With r2SCAN+rVV10, we obtain for a freestanding HfO2 thin film with (111) surfaces and 8 cation layers derived from the cubic P-43m structure (uncovered surfaces, symmetry kept fixed) (remark: not checked against measurements; keeps its phase only while its symmetry is held) an effective CN in cation plane 1, counted from the surface of higher vacuum energy of 6.5, an effective CN in cation plane 2, counted from the surface of higher vacuum energy of 7.4, an effective CN in cation plane 3, counted from the surface of higher vacuum energy of 7.3, an effective CN in cation plane 4, counted from the surface of higher vacuum energy of 7.3, an effective CN in cation plane 5, counted from the surface of higher vacuum energy of 7.3 and an effective CN in cation plane 6, counted from the surface of higher vacuum energy of 7.3.

Calculations on a free-standing (010) film of 6 cation layers cut from antipolar orthorhombic (Pbca) Hf0.5Zr0.5O2 (indexed on a 10.0 × 5.2 × 5.1 Å cell, Hf and Zr in alternate planes, at -3% biaxial strain, bare) with r2SCAN+rVV10 (remark: not checked against measurements) yield an effective coordination number in cation layer 1 from the surface, averaged over both faces of 5.05, an effective coordination number in cation layer 2 from the surface, averaged over both faces of 6.65 and an effective coordination number in cation layer 3 from the surface, averaged over both faces of 6.8.

With r2SCAN+rVV10, we obtain for a free-standing (111) slab of polar orthorhombic (Pca21) ZrO2 with 3 cation layers (polar axis [001], clean surfaces, cell relaxed in plane, unrelaxed areas, surfaces named by the polarization before relaxation) (remark: not checked against measurements; the film left that phase as it relaxed, and what it became depends on the search) a layer-resolved ECoN, cation layer 1 from the positive (P+) polar surface of 6.6, a layer-resolved ECoN, cation layer 2 from the positive (P+) polar surface of 7.0 and a layer-resolved ECoN, cation layer 3 from the positive (P+) polar surface of 6.6.